First-principles data

| Compound | Space group | Case | Theory | Remark | Formation energy E_f [eV] |
|---|---|---|---|---|---|
| cubic Cu3AsS4 | P-43m | point defect V_S^{0}, 32-atom cell, from the pure elements | r²SCAN | - | 0.97 |
| TiNb4WC4 | P-1 | neutral Nb vacancy (site 2 of 2), 30-atom cell, from the pure elements | GGA-PBEsol | - | 4.30 |
| tetragonal PtSe | P42/m | point defect Pt_i^{0}, 32-atom cell, Pt-rich | revTPSS | doubtful: it includes the strain energy of another functional's geometry | 2.66 |
| Bi2InSe4Cl | C2/m | neutral Se vacancy (next to 1 Bi and 2 In), 24-atom cell, from the pure elements | r²SCAN | doubtful: it relaxed to a cell whose proportions differ from the given one's by over 8% | 2.80 |
| MgCd6ZnS8 | P-42m | neutral Mg-on-Cd antisite (site 1 of 3), 32-atom cell, from the pure elements | r²SCAN | - | -1.68 |
| cubic CdMg3Se4 | P-43m | point defect Cd_Mg^{0}, 32-atom cell, from the pure elements | r²SCAN | - | 1.42 |
| La2RhNi3Si4 | P-4m2 | neutral O interstitial, 30-atom cell, from the pure elements | WC | doubtful: it includes the strain energy of another functional's geometry | -2.94 |
| MgCdZnO3 | P63mc | neutral Zn interstitial, 48-atom cell, from the pure elements | HSE | doubtful: it includes the strain energy of another functional's geometry | 2.77 |
| orthorhombic KRb4I5 | Immm | point defect K_i^{0}, 30-atom cell, from the pure elements | GGA-PBEsol | - | 1.57 |
| tetragonal GaCaBa | P4/nmm | point defect O_i^{0}, 24-atom cell, from the pure elements | BEEF-vdW | doubtful: it includes the strain energy of another functional's geometry | -4.92 |
| SrTe2 | Pnma | neutral Te vacancy (7-fold site), 24-atom cell, Sr-rich | DFT-LDA | doubtful: it includes the strain energy of another functional's geometry | -0.09 |
| triclinic Cu2La2P3 | P-1 | point defect V_La^{0} (10-fold site), 28-atom cell, from the pure elements | HSE | doubtful: it includes the strain energy of another functional's geometry | 6.07 |
| rhombohedral Si6C | R3m | point defect Si_C^{0} (site 1 of 2), 42-atom cell, Si-rich | r²SCAN | - | -0.18 |
| BaCu2O4 | I41/a | neutral O vacancy, 28-atom cell, from the pure elements | PBEsol+D3 | doubtful: it includes the strain energy of another functional's geometry | 1.67 |
| HfZrSbAs | P63mc | neutral Sb vacancy, 32-atom cell, from the pure elements | PET-MAD-S 1.6 (machine-learned potential) | - | 3.54 |
| triclinic AlGa3In3As7 | P1 | point defect Al_Ga^{0} (site 2 of 3), 28-atom cell, from the pure elements | DFT-LDA | doubtful: it includes the strain energy of another functional's geometry | -0.34 |
| tetragonal AgV4Te8 | I-4m2 | neutral vanadium interstitial, 26-atom cell, from the pure elements | r²SCAN | - | -0.23 |
| rhombohedral Hf4C3S | R-3m | point defect H_i^{0}, 32-atom cell, from the pure elements | MACE-MPA-0 (machine-learned potential) | - | 1.21 |
| hexagonal Zn3Au2PdZr3 | P-62m | point defect H_i^{0}, 27-atom cell, from the pure elements | BEEF-vdW | doubtful: it includes the strain energy of another functional's geometry | 0.27 |
| Nb6PtAl | Pm-3 | neutral Pt-on-Nb antisite, 32-atom cell, from the pure elements | BLYP | doubtful: it includes the strain energy of another functional's geometry | -1.16 |
| La3Pt2Si4 | C2/m | neutral La vacancy (site 2 of 2), 27-atom cell, from the pure elements | PET-MAD-S 1.6 (machine-learned potential) | - | 4.19 |
| monoclinic Cd8Se7Te | Pm | point defect Te_Se^{0} (site 2 of 5), 32-atom cell, from the pure elements | r²SCAN | - | 0.45 |
| tetragonal TaSc8 | I4/mmm | point defect V_Sc^{0} (next to 11 Sc and 1 Ta), 27-atom cell, Ta-rich | rev-vdW-DF2 | doubtful: it includes the strain energy of another functional's geometry | 1.85 |
| rhombohedral InZr2C | R-3m | point defect Zr_In^{0}, 52-atom cell, from the pure elements | HSE | doubtful: it includes the strain energy of another functional's geometry | 1.89 |